{"formula": "C10H14N2O8P2Zn2(10-1) surface", "sg": "P21/c, #14", "case": "terminated by H over O (out of HO2), 2 H, a half layer of H and HO2, from the bulk band edges", "xc": "r2SCAN+rVV10", "electron affinity [eV]": 3.4}
{"formula": "Sr3CuPtO6(001) surface", "sg": "C2/c, #15", "case": "terminated by a half layer of O over a half layer of Pt, O, a half layer of O and Sr, from the bulk band edges", "xc": "HSE", "electron affinity [eV]": 2.6}
{"formula": "Y3MnGaS7(11-20) surface", "sg": "P63, #173", "case": "terminated by Y over YS2, from the bulk band edges", "xc": "r²SCAN", "electron affinity [eV]": 2.3}
{"formula": "LuCuO2(10-11) surface", "sg": "P63/mmc, #194", "case": "terminated by a half layer of Lu over O, from the bulk band edges", "xc": "r²SCAN", "electron affinity [eV]": 0.7}
{"formula": "Ba2GeSb4S10(101) surface", "sg": "P42/mbc, #135", "case": "terminated by a half layer of Ba over a half layer of S, a half layer of Ba and SbS, from the bulk band edges", "xc": "r2SCAN+rVV10", "electron affinity [eV]": 3.4}
{"formula": "Sr3Te2Se(10-10) surface", "sg": "P-3m1, #164", "case": "terminated by Sr (out of SrTe) over Te (out of SrTe) and SrSe, from the bulk band edges", "xc": "r2SCAN+rVV10", "electron affinity [eV]": 0.9}
{"formula": "LuNiO3 perovskite(001) surface", "sg": "P21/c, #14", "case": "terminated by a half layer of O over Ni, from the bulk band edges", "xc": "HSE", "electron affinity [eV]": 5.3}
{"formula": "AgSiTeO6", "sg": "C2/c", "case": "(010) surface, ending in Si over 2 O and 2 O, from the bulk band edges", "xc": "HSE", "electron affinity [eV]": 5.1}